PBE+D3(BJ) gives an atomically thin sheet of WS2 (double layer, interlayer rotation 180°, S at the W top site) a bilayer binding energy of 0.530 J/m².

GGA-PBE gives cubic Mg2Ge (remark: doubtful: it includes the strain energy of another functional's geometry) a formation energy of -0.27 eV per atom. As measured, it has a formation enthalpy of -27.53 kcal/mol (298 K).

MACE-MPA-0 (machine-learned potential) gives an atomically thin sheet of CrPI (remark: doubtful: it includes the strain energy of another functional's geometry) a formation energy of 0.04 eV per atom.

WC gives a sheet of SnBiSbTe4 (two layers, parallel, Te over a deeper Te) (remark: doubtful) a conduction band minimum below the vacuum level of 4.48 eV.

HSE gives an atomically thin sheet of InS a conduction band minimum below the vacuum level of 4.19 eV.

rev-vdW-DF2 gives an atomically thin sheet of GeSe (remark: doubtful) an ionisation energy of 6.32 eV.

PET-MAD-S 1.6 (machine-learned potential) gives KAlF4 in I-4m2, no. 119 a formation energy of -3.53 eV per atom.

SevenNet-l3i5 (machine-learned potential) predicts that Mg2TeSe in P4/mmm (3 + 3 superlattice) has a formation energy of -0.98 eV per atom.

GGA-PBE predicts that PdFePtNi in Pmmm, no. 47 has a mean density of states in a window of roughly ±0.4 eV centred on EF of 0.956 states/eV per atom, a spin polarization P close to the Fermi level of -53.20 % and a max. atomic spin moment ms of 3.160 μB.

GLLB-SC gives AlGaP2 in P-4m2 (4 + 4 superlattice) an electron band mass of 0.39 m_e.

rev-vdW-DF2 predicts that a sheet of MoS2 (two layers, turned 180°, S over a hollow) has a calculated band gap of 1.24 eV.

GGA-PBE gives MoWRu4Co2 in P-6m2 (1 + 1 superlattice) a mean density of states in a window of roughly ±0.4 eV centred on EF of 1.171 states/eV per atom, a spin polarization P close to the Fermi level of -6.08 % and a max. atomic spin moment ms of 1.349 μB.

GGA-PBEsol predicts that BaLaAl4 in P6/mmm, no. 191 has a calculated density of 4.072 g/cm3, a ⟨dNN⟩ of 2.962 Å, a unit-cell edge length a of 4.739 Å, a lattice parameter c of 8.057 Å and an avg. distance from Al to its 3 NNs of 2.736 Å.

GGA-PBEsol predicts that Ni2BC in Pmma, no. 51 (SL with (m, n) = (1, 1)) has an average volume per atom of 7.8 Å³/atom.

HSEsol predicts that an atomically thin sheet of InGaTe2 (2L, θ = 0°, Te-over-hollow registry) has a calculated smallest valence-to-conduction band gap at the same k-point of 1.491 eV.

r²SCAN+rVV10 predicts that NbWMo in Fmm2, no. 42 has a mean density of states in a window of roughly ±0.4 eV centred on EF of 0.471 states/eV per atom.

GGA-PBE gives TiNbRe2 in C2/m, no. 12 (remark: doubtful: it includes the strain energy of another functional's geometry) a formation energy of -0.25 eV per atom.

PBE0@PBE predicts that an atomically thin sheet of WO2 (two monolayers stacked with a 180° twist, oxygen above oxygen) has a conduction band minimum below the vacuum level of 4.23 eV.

GGA-PBEsol predicts that In3AlP4 in Cm, no. 8 has an electron band mass of 0.09 m_e.

PET-OMAD-S (machine-learned potential) gives Ag3Au3InSn in P-6m2, no. 187 (SL with (m, n) = (3, 3)) an average volume per atom of 18.1 Å³/atom.

GGA-PBEsol gives TaNbS2F4 in P4/mmm, no. 123 (SL with (m, n) = (1, 1)) a calculated density of 4.485 g/cm3, a ⟨dNN⟩ of 2.098 Å, a unit-cell edge length a of 4.050 Å, a lattice parameter c of 9.345 Å, an avg. distance from Ta to its 4 NNs of 2.025 Å and an avg. distance from Nb to its 4 NNs of 2.025 Å.

HSE06@PBE gives a sheet of MoSe2 (two layers, parallel, Se over Se) a conduction band minimum below the vacuum level of 3.53 eV.

LDA predicts that an atomically thin sheet of GeC (2L, θ = 0°, C-over-hollow registry) has a calculated smallest valence-to-conduction band gap at the same k-point of 1.443 eV.

r²SCAN+D3(BJ) gives In3GaTe2SeS in P3m1, no. 156 (SL with (m, n) = (1, 1)) an electron band mass of 0.13 m_e.

r²SCAN gives CdHg2Zn3S6 in Cm a hole eff. mass (directional harmonic avg.) of 0.324 m_e.

WC predicts that Sc2GaN3 in Immm, no. 71 (remark: doubtful: it includes the strain energy of another functional's geometry) has a formation energy of -1.62 eV per atom.

PET-OMat-S (machine-learned potential) predicts that Cd2Hg2S3Se in Amm2, no. 38 (SL with (m, n) = (1, 1)) has a formation energy of -0.38 eV per atom.

LDA predicts that FeCoPdPtB4 in Pm, no. 6 (SL with (m, n) = (1, 1)) has an average volume per atom of 8.8 Å³/atom.

GGA-PBEsol gives FeCo2Ni in P3m1, no. 156 a mean density of states in a window of roughly ±0.4 eV centred on EF of 1.070 states/eV per atom, a spin polarization P close to the Fermi level of -34.81 % and a max. atomic spin moment ms of 2.272 μB.

PBE+D3(BJ) predicts that an atomically thin sheet of HfSeTe (parallel bilayer, Te-on-Se stacking) (remark: doubtful) has a work function Φ of 4.83 eV.

PET-MAD-S 1.6+D3(BJ) (machine-learned potential) gives an atomically thin sheet of HfSSe (parallel bilayer, S-on-Se stacking) a bilayer binding energy of 0.230 J/m².

GGA-PBE gives an atomically thin sheet of HfSTe (double layer, interlayer rotation 180°, Te at the S top site) a mean density of states in a window of roughly ±0.2 eV centred on EF of 0.164 states/eV per atom.